Q: What does CCSD(T)//ωB97X-D3(BJ) give for gaseous BF(OH2) (name: aquafluoroboron) (remark: not checked against measurements; the neutral has a lower form; this method's vertical and adiabatic electronic energies are in an impossible order, so at least one is poor)?
A: The adiabatic electron affinity (the anion is in loosely held pieces) is 2.24 eV.

Task: estimate the RPBE//rev-vdW-DF2 result for the elementary step BHN(C(CH₃)(NCH₃))(CH₃)* → BH* + Me-amd* on the (101̄1) surface of ruthenium (Me-amd: N,N'-dimethylacetamidinate).
Answer: activation barrier from the adsorbed reactant 0.74 eV

Q: What does RPBE give for Au₃Hf (space group Pmmn) (cell chosen so that a < b) (remark: not checked against measurements)?
A: The Fermi surface area summed over both spins is 21.2 Å⁻², the mean Fermi velocity is 6.04 ×10⁵ m/s and the density of states at the Fermi level is 0.438 states/(eV atom).

Task: estimate the r²SCAN+rVV10 result for Sc,V-codoped polar orthorhombic HfO₂ (Pca2₁) with 9.38% Sc and 9.38% V on the cation sites (zero stress, single Hf₂₆Sc₃V₃O₆₄ SQS, single domain, axis 1 ∥ long axis, axis 3 ∥ P (fluorite reference)) (remark: functionals disagree widely).
Answer: clamped-ion piezoelectric constant e33 0.57 C/m² and internal-strain part of the piezoelectric constant e33 -2.42 C/m²

Q: What does PBEsol give for the band of the Si-O stretch of OH bonded to Si (mixed with the bend of OH bonded to Si; motion of the slab's own bonds; the higher in wavenumber of 2 such; 3 modes per cell) on Si₀.₅Ge₀.₅(100) bearing OH at the Si end and H at the Ge end of each dimer, zigzagging along the dimer row (in-plane cell area of 1.2 nm²) (remark: not checked against measurements; one random arrangement of the alloy; rough, from few k-points)?
A: The infrared intensity (per cell, summed over both in-plane directions) is 280 km/mol.

Q: What does r²SCAN+rVV10 with HSE06 band edges give for Auᵢ in ordered InAs₀.₂₅P₀.₇₅ (space group P4̄3m) (alloy with ordered site occupancies, growth conditions best suited to forming the defect, μ_Au − μ_Au(elemental) = -0.04 eV) (remark: a lower state may be missing; not checked against measurements)?
A: The formation energy with Fermi level at valence band top (charge +2) is 1.55 eV, the formation energy with Fermi level at valence band top (charge +1) is 1.09 eV, the formation energy with Fermi level at valence band top (charge -1) is 3.94 eV and the formation energy with Fermi level in mid gap is 1.66 eV.

Q: What does r²SCAN ΔSCF on r²SCAN+rVV10 geometries give for a C atom (in C2H3O2; bonded to 3 H and C) of reacted acetic acid (split into C2H3O2 (on Al) and H (on O)) on OH-terminated AlN(0001) with H₂O replacing OH on one in four of the top Al atoms (adsorbate coverage of 1.00 per nm²) (remark: not checked against measurements; the slab has an unscreened polarization field; the surface is metastable, as it has a lower form; other products may be lower)?
A: The core-level C 1s binding-energy shift (relative to C bonded to 3 H and C in gaseous AcOH) is -1.50 eV, the initial-state part of the C 1s shift (relative to C bonded to 3 H and C in gaseous AcOH) is -0.26 eV and the final-state (screening) part of the C 1s shift (relative to C bonded to 3 H and C in gaseous AcOH) is -1.24 eV.

Q: What does r²SCAN molecular dynamics give for the recoil ejection of O from the surface of fluorinated α-Al₂O₃(0001) (15.3 bridging F nm⁻²) (O recoil of 20.51 eV, one trajectory, polar 25° from the outward normal, azimuth random among open directions, O 2.07 Å below the topmost atom with 4 bonds to surface Al atoms, 1.37 nm² cell, 0 K)?
A: The rise of the O (at 4.08 fs) is 0.57 Å, the rise of the O (at 8.01 fs) is 1.03 Å, the rise of the O (at 14.11 fs) is 1.53 Å, the rise of the O (at 23.73 fs) is 2.01 Å, the rise of the O (at 37.56 fs) is 2.55 Å and the rise of the O (at 51.92 fs) is 3.06 Å.